ScAuS2 (No. 166)
functional: DFT (PBEsol)
remark: without LO-TO splitting
ω_max(Γ): 419 1/cm

SbSeO (I4/mmm)
functional: DFT (PBEsol)
remark: without LO-TO splitting
ω_max(Γ): 375 1/cm

CuCd2InSe4 (No. 8), biaxial ε_∥ = -1%, (010) plane
functional: SevenNet-0 (machine-learned potential)
remark: without LO-TO splitting
ω_max(Γ): 185 1/cm

Sc3Sb2Se (No. 71)
functional: PET-OMAD-S (machine-learned potential)
remark: without LO-TO splitting
ω_max(Γ): 250 1/cm